HSE06 ΔSCF on r2SCAN+rVV10 geometries gives a C atom (in a molecule with no bond to the surface; bonded to 3 H and C; one of 4 alike) of intact adsorbed Ni(acac)2 on (101) surface of α-cristobalite SiO<sub>2</sub> with a single-silanol density of 4.9 nm⁻² (coverage 0.61 per nm²) (remark: not checked against measurements) a core-level C 1s binding-energy shift (relative to C bonded to 3 H and C in gaseous Ni(acac)2) of 0.23 eV.